CsLiTeBr<sub>4</sub>Cl<sub>2</sub> (C2), pressure: 4 GPa; PBEsol (remark: doubtful); harmonic mean of the directional hole effective masses: 2.016 m₀